DFT results

r2SCAN predicts that W–Ni–Ti–Al amorphous alloy (59 at.% W, 25 at.% Ni, 9 at.% Ti and 7 at.% Al) (remark: a learned potential made the glass) has a modulus of elasticity in tension of 163.142 GPa.

HSE06 + SOC gives CB electrons in rhombohedral Al8C3N4 (R-3m, rhombohedral) a peak thermoelectric power factor per relaxation time at room temperature of 0.67 ×10¹⁰ W/(m K² s), a peak thermoelectric power factor per relaxation time at 600 K of 2.2 ×10¹⁰ W/(m K² s) and a peak thermoelectric power factor per relaxation time at 900 K of 4.2 ×10¹⁰ W/(m K² s).

r2SCAN with HSE06 band edges predicts that the point defect Pr_Ba in orthorhombic BaGa4O7 (Pmn21, orthorhombic) (remark: 4f levels left out) has a charge-state transition level (0/+) referenced to the VBM of 4.55 eV and a charge-state transition level (0/+) under the CBM of 0.03 eV.

r2SCAN predicts that LaPdPt2Si2 (P-3m1) has a Vzz(Pt) of 8.35 ×10²¹ V/m² and an asymmetry parameter of the electric field gradient at Pt of 0.00.

r2SCAN predicts that hexagonal LaIr3Ga2 (P6/mmm, hexagonal) has a magnitude of e²qQ/h at the Ir site of 316 MHz and a max. NQR freq. (Ir) of 177 MHz.

r2SCAN gives rhombohedral Ca2Au6Al3 (R-3c, rhombohedral) a magnitude of e²qQ/h at the Au site of 256 MHz and a max. NQR freq. (Au) of 136 MHz.

r2SCAN + SOC predicts that Ta2FeRu5B2 (P4/mbm) has a m_orb(Fe) for M ∥ a of 0.058 μ_B.

r2SCAN predicts that orthorhombic PbAl2O4 (Ama2, orthorhombic) (remark: signs depend on the cell's orientation) has an electronic part of the linear electro-optic coefficient r51 of -0.08 pm/V and an electronic part of the linear electro-optic coefficient r13 of -0.08 pm/V.